{"formula": "rhombohedral manganese disulphide", "sg": "R-3m", "case": "sheet, 2 layers thick", "xc": "LDA", "net moment [μB per atom]": 0.90}
{"formula": "NbCo4Ag", "sg": "F-43m", "case": "neutral Nb-on-Co antisite, 24-atom cell", "xc": "r2SCAN", "density of states within about 0.4 eV of the Fermi level [states/eV per atom]": 0.890, "spin polarisation near the Fermi level [%]": -41.97, "net spin moment of the cell [μB]": 20.62, "largest spin moment on one atom [μB]": 1.794}
{"formula": "tetragonal TaNb4CN4", "sg": "I4mm", "case": "(110) face, 6.6-Å-thick slab", "xc": "HSEsol", "remark": "doubtful: the k-mesh, or the interpolation on it, may be too coarse", "work function [eV]": 2.86}
{"formula": "zircon-type lutetium vanadate", "case": "niobium at the lutetium position, on 1 of 6 sublattice sites", "xc": "HSE06", "substitution energy [eV]": 5.17}
{"formula": "hexagonal magnesium boronitride", "case": "titanium at the magnesium position (3-fold site), on 1 of 24 sublattice sites", "xc": "PBEsol", "substitution energy [eV]": 0.15}
{"formula": "triclinic InGaB2As4", "sg": "P1", "case": "neutral gallium on the indium site, 32-atom supercell, referenced to the pure elements", "xc": "r2SCAN+D3(BJ)-ATM", "defect formation energy [eV]": -0.59}
{"formula": "tetragonal ordered MgS0.8Se0.2", "sg": "I4/mmm", "xc": "LDA", "hole mass (harmonic mean over directions) [m_e]": 0.458, "shear modulus (Hill average) [GPa]": 55.52, "Young's modulus (Hill average) [GPa]": 135.1, "elastic constant C11 [GPa]": 153.2, "elastic constant C12 [GPa]": 44.16}
{"formula": "orthorhombic Au2InSn", "sg": "Pmmn", "case": "(100) face, 6.4-Å-thick slab", "xc": "PET-OMAD-S (machine-learned potential)", "surface energy [J/m²]": 0.80}
{"formula": "ZrAg4", "sg": "Immm", "xc": "SevenNet-0 (machine-learned potential)", "volume [Å³ per atom]": 19.1}
{"formula": "rhombohedral ThOHCl", "sg": "R-3m", "case": "neutral missing chlorine atom, 32-atom supercell, referenced to the pure elements", "xc": "r2SCAN+D3(BJ)", "defect formation energy [eV]": 4.62}
{"formula": "rhombohedral yttrium(II) oxide", "sg": "R-3m", "xc": "LDA", "remark": "doubtful: it includes the strain energy of another functional's geometry", "energy of formation [eV per atom]": -3.26}
{"formula": "monoclinic Cu2GaBSeS3", "sg": "Cc", "xc": "PET-MAD-S 1.6 (machine-learned potential)", "transverse speed of sound in a polycrystal [km/s]": 2.898, "elastic Debye temperature [K]": 374.0}
{"formula": "C1b NiMnSb", "case": "neutral antimony on the nickel site, 24-atom supercell, referenced to the pure elements", "xc": "r2SCAN", "defect formation energy [eV]": 3.71}
{"formula": "orthorhombic cadmium metatitanate", "sg": "Pmc21", "case": "neutral missing titanium atom, supercell of 40 atoms", "xc": "TASK", "net spin moment of the cell [μB]": 4, "largest spin moment on one atom [μB]": 0.805}
{"formula": "Li2Cd2Ti", "sg": "P4/m", "xc": "PBEsol", "volume [Å³ per atom]": 17.4}
{"formula": "orthorhombic NbVSi", "sg": "Pnma", "xc": "PBEsol", "calculated band gap [eV]": 0.00}
{"formula": "hexagonal HfZrAsP", "sg": "P-6m2", "xc": "HSE06", "density of states within about 0.4 eV of the Fermi level [states/eV per atom]": 0.229}
{"formula": "AuInTe2", "case": "neutral tellurium on the indium site in a sheet, 32-atom supercell, referenced to the pure elements", "xc": "PBEsol", "defect formation energy [eV]": 2.08}
{"formula": "Nb3Mo", "sg": "Fm-3m", "case": "neutral Nb vacancy (next to 8 Nb), 32-atom cell, Mo-rich", "xc": "r2SCAN", "defect formation energy [eV]": 2.33}
{"formula": "tetragonal Ba3InS4Cl", "sg": "I4/mcm", "case": "neutral lithium at an interstitial site, supercell of 36 atoms", "xc": "r2SCAN+D4", "net spin moment of the cell [μB]": 1, "largest spin moment on one atom [μB]": 0.153}
{"formula": "Rh2O3(II)-type aluminum(III) oxide", "case": "lead at the aluminum position, on 1 of 16 sublattice sites", "xc": "HSE06", "calculated widest gap near the Fermi level [eV]": 2.825, "calculated gap between filled and empty levels [eV]": 1.058, "net spin moment of the cell [μB]": 1, "largest spin moment on one atom [μB]": 0.349, "measured": "undoped Al2O3 (α (sapphire), R-3c): band gap = 8.8 eV"}
{"formula": "orthorhombic ordered BaS0.2Se0.8", "sg": "Immm", "xc": "HSE06", "calculated smallest direct gap [eV]": 2.926}
{"formula": "tetragonal SrBe2PAs", "sg": "I4mm", "case": "(100) face, 7.4-Å-thick slab", "xc": "HSE06", "remark": "doubtful: the cells may differ in a second way, such as a distortion that only some of them made, so their differences needn't come from the stated change", "calculated smallest direct gap [eV]": 1.478}
{"formula": "hexagonal Mn3Sn", "sg": "P63/mmc", "case": "zinc at the tin position, on 1 of 6 sublattice sites", "xc": "HSE06", "density of states within about 0.4 eV of the Fermi level [states/eV per atom]": 0.498, "spin polarisation near the Fermi level [%]": -53.82, "net spin moment of the cell [μB]": 73.84, "largest spin moment on one atom [μB]": 4.202}